peroxide-type STH defect (q = +2) in a-InGaZnO4 (low density, 5.24 g cm⁻³), within a few Å of a VBM O site, initial bond lengths: O–Ga 1.81 Å, O–Zn 1.93 and 1.95 Å / HISS (remark: a learned potential made the glass; not checked against measurements, and a related check on crystals missed; one site in one model) / E_CBM - E(2+/0) 2.48 eV / E(2+/0) - E_VBM 0.90 eV
substitutional nitrogen impurity (N_O) in amorphous In-Ga-Zn-O of composition In:Ga:Zn = 1:3:2, oxygen site, original nearest neighbors: Ga 1.84 Å, Zn 1.88 Å, In 2.22 Å / HSE06 (relaxed in HSE06) (remark: a learned potential made the glass; not checked against measurements, and a related check on crystals missed; the RPA puts such levels lower in energy; one site in one model) / E_CBM - E(+/−) 1.60 eV